First-principles data

1. BaAgBiSeS2 in Pm: r2SCAN meta-GGA (remark: doubtful) hole effective mass (harmonic mean over directions) 1.879 m_0
2. ordered Sn0.5Si0.5Se2 in I-4: TASK (remark: doubtful) hole effective mass (harmonic mean over directions) 0.793 m_0
3. Pb2ScNbO6 in P4/mmm: MACE-MPA-0 (machine-learned potential) ΔHf -2.37 eV per atom
4. LaGaSe2 in P2_1: r2SCAN meta-GGA V/N 25.3 Å³/atom